WZnAl2 in I-4m2, (100) surface, 7.4 Å film | r2SCAN meta-GGA | N(E) within ~0.2 eV of EF 0.376 states/eV per atom
GaGeNb4(101) slab in P4/mcc, tetragonal, film thickness 10.0 Å | r2SCAN meta-GGA | N(E) within ~0.2 eV of EF 0.733 states/eV per atom
Mn2Bi3 in R-3c, (0001) surface, 8.7 Å film | r2SCAN meta-GGA | N(E) within ~0.2 eV of EF 0.568 states/eV per atom | DOS spin polarization near EF -6.82 % | max. atomic spin moment ms 4.457 μB
InNp2Pd2 in P4/mbm, tetragonal | DFT (PBEsol) (remark: not the ground state) | N(E) within ~0.2 eV of EF 3.415 states/eV per atom | DOS spin polarization near EF 84.38 % | max. atomic spin moment ms 3.418 μB
ScNbGe in P4/nmm, (001) surface, 14.8 Å film | HSE06 hybrid DFT | N(E) within ~0.2 eV of EF 0.741 states/eV per atom
Cl6InMgV(11-20) slab in P312, trigonal, film thickness 12.6 Å | DFT (PBEsol) | N(E) within ~0.2 eV of EF 0.555 states/eV per atom | DOS spin polarization near EF 100 %
BiIn2NiPd in P3m1, trigonal | r2SCAN meta-GGA | N(E) within ~0.2 eV of EF 0.467 states/eV per atom
ZrTi4Ir in C2/m, (010) surface, 9.0 Å film | r2SCAN+SOC | N(E) within ~0.2 eV of EF 1.162 states/eV per atom
MoNi3Pt3(0001) slab in P63/m, hexagonal, film thickness 8.6 Å | HSE06 hybrid DFT | N(E) within ~0.2 eV of EF 0.636 states/eV per atom
SnTiZr in P4/nmm, tetragonal | HSE06 hybrid DFT | N(E) within ~0.2 eV of EF 0.694 states/eV per atom
marcasite-type ruthenium dinitride | r2SCAN meta-GGA | N(E) within ~0.2 eV of EF 0.344 states/eV per atom
Mo2Nb6Ta(001) slab in C2/m, monoclinic, film thickness 9.2 Å | HSE06 hybrid DFT | N(E) within ~0.2 eV of EF 0.740 states/eV per atom
AgCu5Ni(11-20) slab in R3m, rhombohedral, film thickness 5.2 Å | DFT (PBEsol) | N(E) within ~0.2 eV of EF 0.586 states/eV per atom | DOS spin polarization near EF -33.50 % | max. atomic spin moment ms 0.417 μB
As2CuY2(11-20) slab in P63/mmc, hexagonal, film thickness 8.1 Å | r2SCAN meta-GGA | N(E) within ~0.2 eV of EF 0.512 states/eV per atom
Pt2NiCu5 in R3m, (11-20) surface, 5.3 Å film | optB88-vdW | N(E) within ~0.2 eV of EF 0.770 states/eV per atom | DOS spin polarization near EF -54.97 % | max. atomic spin moment ms 0.738 μB
Cu2Sb2S5 in C2/m, sheet, 2 layers | r2SCAN+D3(BJ) | N(E) within ~0.2 eV of EF 0.541 states/eV per atom